{"formula": "reaction N2H4* → 2 NH2* on Ru(0001) precovered with 1.3 (EtCp) per nm²", "case": "supercell area of 1.59 nm²", "xc": "RPBE//rev-vdW-DF2", "remark": "the clean surface's cell may differ in width", "transition-state energy relative to that on the clean surface, both referenced to the gas phase [eV]": 0.43}
{"formula": "MoO2F2* + H* → MoO2F* + HF* on Mo(110) (10.7 H/nm² precoverage)", "case": "supercell area of 1.12 nm²", "xc": "rev-vdW-DF2", "remark": "this method missed its lab check on clean surfaces' barriers; the barrier may be too high, as the path starts above the reactants' lowest state; only an estimate, as no saddle converged; the clean surface's value is doubtful", "transition-state energy relative to that on the clean surface, both referenced to the gas phase [eV]": 0.54}
{"formula": "the reaction HCOOH* → COOH* + H* on Rh(111) precovered with 9.9 CO per nm²", "case": "1.01 nm² cell", "xc": "optB88-vdW//rev-vdW-DF2", "remark": "the same calculation in rev-vdW-DF2 missed its lab check on clean surfaces' barriers; the clean surface's value is doubtful", "transition-state energy relative to that on the clean surface, both referenced to the gas phase [eV]": 0.61}
{"formula": "reaction N2H4* → 2 NH2* on Ir(111) precovered with 1.2 (MeCp) per nm²", "case": "supercell area of 1.61 nm²", "xc": "optB88-vdW//rev-vdW-DF2", "remark": "the same calculation in rev-vdW-DF2 missed its lab check on clean surfaces' barriers; the clean surface's cell may differ in width", "transition-state energy relative to that on the clean surface, both referenced to the gas phase [eV]": 0.35}